Computed values

According to DFT (r2SCAN), Pb3Sn2S2Se3 (R3m) (under biaxial strain of -1% in the (11-20) plane) has a strain energy per atom of 0.841 meV/atom and a direction-averaged in-plane stress σ_ip (positive for tension) of -0.599 GPa.
At the MACE-MPA-0+D3(BJ) (machine-learned potential) level, ordered Cs0.5Li0.5CuBr2 (I222) (under uniaxial strain of -0.5% in the [100] direction) shows a strain energy per atom of 0.039 meV/atom and a uniaxial stress (tension positive) of -0.082 GPa.
At the DFT-PBEsol level, Sr2SnO2SeS (Cm) (under biaxial strain of -0.5% in the (100) plane) shows a strain energy per atom of 0.372 meV/atom and a direction-averaged in-plane stress σ_ip (positive for tension) of -0.591 GPa.
According to SevenNet-0 (machine-learned potential), ordered Sc0.5In0.5N (P4/nmm) (under biaxial strain of -0.75% in the (001) plane) has a strain energy per atom of 1.289 meV/atom and a direction-averaged in-plane stress σ_ip (positive for tension) of -2.294 GPa.
According to CHGNet 0.3.0+D3(BJ) (machine-learned potential), yttrium digermanate (C2/m) (under biaxial strain of +2% in the (001) plane) has a strain energy per atom of 4.645 meV/atom and a direction-averaged in-plane stress σ_ip (positive for tension) of 2.574 GPa.
At the DFT (LDA) level, Zn3Cd2In2S8 (F222) (-2.4% biaxial strain in the (001) plane) shows a strain energy per atom of 6.098 meV/atom and a direction-averaged in-plane stress σ_ip (positive for tension) of -1.911 GPa.
According to r2SCAN+rVV10, HfMo2O8 (P-3m1) (-2.4% biaxial strain in the (0001) plane) has a strain energy per atom of 5.039 meV/atom and a direction-averaged in-plane stress σ_ip (positive for tension) of -2.602 GPa.
At the DFT-PBEsol level, NiAs-type aluminium arsenide (P63/mmc) (under biaxial strain of -2.4% in the (0001) plane) (remark: doubtful) shows a strain energy per atom of 10.16 meV/atom.
According to MACE-MPA-0 (machine-learned potential), Mn2CoAl (F-43m) (+0.5% uniaxial strain along [001]) has a strain energy per atom of 0.096 meV/atom and a uniaxial stress (tension positive) of 0.520 GPa.
At the DFT (r2SCAN) level, calcium dioxide (Pna21) (under biaxial strain of -1% in the (001) plane) shows a strain energy per atom of 1.270 meV/atom and a direction-averaged in-plane stress σ_ip (positive for tension) of -1.654 GPa.
At the r2SCAN+rVV10 level, In4SbPBi2 (I-4) (+3% biaxial strain in the (001) plane) shows a strain energy per atom of 10.39 meV/atom and a direction-averaged in-plane stress σ_ip (positive for tension) of 1.601 GPa.
According to DFT-PBEsol, silver selenogallate (P-4m2) (under uniaxial strain of +1.6% in the [110] direction) has a strain energy per atom of 0.512 meV/atom and a uniaxial stress (tension positive) of 0.463 GPa.
According to r2SCAN+D3(BJ), YHBrI (P63mc) (under uniaxial strain of +2% in the [0001] direction, other dimensions fixed) has a strain energy per atom of 0.781 meV/atom and a uniaxial stress (tension positive) of 0.480 GPa.
According to DFT-PBEsol, InAl2NP2 (Imm2) (+3% biaxial strain in the (001) plane) has a strain energy per atom of 11.77 meV/atom and a direction-averaged in-plane stress σ_ip (positive for tension) of 3.411 GPa.
According to MACE-MPA-0 (machine-learned potential), yttrium dialuminide (P6/mmm) (under biaxial strain of -1% in the (0001) plane) has a strain energy per atom of 2.193 meV/atom and a direction-averaged in-plane stress σ_ip (positive for tension) of -1.705 GPa.
At the WC level, ordered Si0.5Sn0.5 (P-6m2) (under biaxial strain of +1% in the (0001) plane) shows a strain energy per atom of 2.377 meV/atom and a direction-averaged in-plane stress σ_ip (positive for tension) of 1.373 GPa.
According to BKS (force field), low cristobalite (silicon(IV) oxide) (under biaxial strain of +2% in the (100) plane) has a strain energy per atom of 1.682 meV/atom and a direction-averaged in-plane stress σ_ip (positive for tension) of 0.954 GPa.
According to DFT-PBEsol, zinc-blende GaSb (F-43m) (+1.2% shear strain between [001] and [110]) has a strain energy per atom of 0.419 meV/atom and a shear component of the stress tensor of 0.428 GPa.
At the Hartree-Fock level, barium zinc oxide (P3121) (under uniaxial strain of -3% in the [1-100] direction, other dimensions fixed) shows a strain energy per atom of 7.754 meV/atom and a uniaxial stress (tension positive) of -4.743 GPa.
According to MACE-MPA-0 (machine-learned potential), Nb3Au2 (I4/mmm) (-2.4% biaxial strain in the (001) plane) has a strain energy per atom of 15.24 meV/atom and a direction-averaged in-plane stress σ_ip (positive for tension) of -5.072 GPa.
According to r2SCAN+rVV10, ordered W0.5Mo0.5S2 (P-6m2) (under biaxial strain of +4.5% in the (0001) plane) has a strain energy per atom of 62.59 meV/atom and a direction-averaged in-plane stress σ_ip (positive for tension) of 11.56 GPa.
At the PET-MAD-S 1.6 (machine-learned potential) level, C15 TiCo2 (sheared by +1.8% between the [001] and [110] axes) shows a strain energy per atom of 1.343 meV/atom and a shear component of the stress tensor of 2.055 GPa.
According to MACE-MPA-0 (machine-learned potential), Ti4PAsBiSb (P2/m) (under biaxial strain of -3% in the (001) plane) has a strain energy per atom of 14.42 meV/atom and a direction-averaged in-plane stress σ_ip (positive for tension) of -4.160 GPa.
At the OFR2 level, strontium dioxide (Cmcm) (under biaxial strain of +1% in the (001) plane) shows a strain energy per atom of 1.226 meV/atom and a direction-averaged in-plane stress σ_ip (positive for tension) of 1.300 GPa.
At the PET-MAD-S 1.6 (machine-learned potential) level, A15 Mo3Sn (under biaxial strain of -0.8% in the (110) plane) shows a strain energy per atom of 2.436 meV/atom and a direction-averaged in-plane stress σ_ip (positive for tension) of -2.962 GPa.
At the PBEsol+D3(BJ)-ATM level, ScInS2 (P63/mmc) (-4.5% biaxial strain parallel to (0001), zero out-of-plane strain) shows a strain energy per atom of 38.36 meV/atom and a direction-averaged in-plane stress σ_ip (positive for tension) of -7.355 GPa.
At the PBEsol+D3(BJ) level, Be6S5O (P31m) (under biaxial strain of -0.8% in the (0001) plane) shows a strain energy per atom of 1.377 meV/atom and a direction-averaged in-plane stress σ_ip (positive for tension) of -2.261 GPa.
At the r2SCAN+D4 level, Na3TeF (Pm-3m) (under uniaxial strain of +1.2% in the [111] direction) shows a strain energy per atom of 0.512 meV/atom and a uniaxial stress (tension positive) of 0.675 GPa.
At the rVV10 level, indium(II) selenide (C2/m) (under uniaxial strain of -3% in the [001] direction) (remark: doubtful: it relaxed to a cell whose proportions differ from the given one's by over 8%) shows a strain energy per atom of 0.936 meV/atom and a uniaxial stress (tension positive) of -0.374 GPa.
According to DFT-PBEsol, Mg2HfO4 (C2/m) (-2.25% biaxial strain parallel to (100), zero out-of-plane strain) has a strain energy per atom of 14.07 meV/atom and a direction-averaged in-plane stress σ_ip (positive for tension) of -8.188 GPa.
At the DFT-PBEsol level, ordered Cd0.5Hg0.5Se0.5Te0.5 (R3m) (under biaxial strain of +1% in the (0001) plane) shows a strain energy per atom of 1.516 meV/atom and a direction-averaged in-plane stress σ_ip (positive for tension) of 0.765 GPa.
According to DFT (r2SCAN), ZrSiC2 (P3m1) (+2.4% biaxial strain parallel to (0001), zero out-of-plane strain) has a strain energy per atom of 16.55 meV/atom and a direction-averaged in-plane stress σ_ip (positive for tension) of 7.955 GPa.